Simulation summary

crystal  case  method  remark  result
bare Ru(0001)  reaction Ru(chd)(CO)3 → Ru(chd)(CO)2* + CO* (Ru(chd)(CO)3 = tricarbonyl(1,3-cyclohexadiene)ruthenium), 1.01 nm² cell  rev-vdW-DF2//r2SCAN+rVV10  r2SCAN+rVV10 missed its lab check on barriers  activation barrier (from the adsorbed state) 0.14 eV; transition-state energy (relative to the separated reactants) -3.44 eV
S at the (310)[001] Σ5 STGB of bcc Mo  interstitial segregant, 1.27 atoms/nm² of boundary  r2SCAN + Landauer transport  this method missed its lab check on pure metals' clean boundaries; may not be converged  specific resistance added to the clean boundary's 0.113 fΩ m²; specific resistance 0.781 fΩ m²; mean electron reflection probability 48.9 %; Landauer conductance per area 0.6264 ×10¹⁵ S/m²